C6H13N3O2S [P-1] / r²SCAN+rVV10 shifted to the HSE06 gap / refractive index n at 20° from [010] (λ = 589 nm) 1.55 / RI at 589 nm (vibration direction 30° from a) 1.71 / refractive index at 589 nm for light polarized nearly perpendicular to the ab plane 1.78
SrBi₂TiO₆ [R3, no. 146] / DFT (r2SCAN) / per-atom electron population of the occupied Bi(6s) states 1.7 / centre of gravity of the occupied Bi 6s states with respect to the top of the valence band -8.43 eV / per-atom electron population of the occupied Bi(6p) states 1.4 / centre of gravity of the occupied Bi 6p states with respect to the top of the valence band -3.68 eV / per-atom electron population of the occupied Ti(3d) states 2.0 / centre of gravity of the occupied Ti 3d states with respect to the top of the valence band -3.04 eV
Y2NbIr4Ge3 [P-4m2], 193Ir Mössbauer spectrum / DFT (r2SCAN) / average Mössbauer isomer shift (IS) referenced to iridium metal 0.39 mm/s
Sn₆As₂Te₃S [C2/m, no. 12] / r²SCAN+rVV10 / mean net atomic charge of Sn from Bader analysis 0.75 e / mean net atomic charge of As from Bader analysis -0.79 e / mean net atomic charge of Te from Bader analysis -0.63 e / mean net atomic charge of S from Bader analysis -1.01 e
Au₂Bi₂Sb [R3̄m, no. 166] / r²SCAN+rVV10 / per-atom electron population of the occupied Sb(5s) states 1.8 / centre of gravity of the occupied Sb 5s states with respect to the Fermi energy -9.31 eV / per-atom electron population of the occupied Sb(5p) states 3.4 / centre of gravity of the occupied Sb 5p states with respect to the Fermi energy -3.48 eV
Mg3Pd4Ga [I4/mmm] / DFT (r2SCAN) / B_0 116 GPa
NiSi₃P₂ [P1, no. 1] / DFT (r2SCAN) / mean net atomic charge of Ni from Bader analysis -0.46 e / mean net atomic charge of Si from Bader analysis 1.11 e / mean net atomic charge of P from Bader analysis -1.44 e
Mg6Ag5Sn [Immm] / DFT (r2SCAN) / DOS at E_F with SOC 0.26 per eV per atom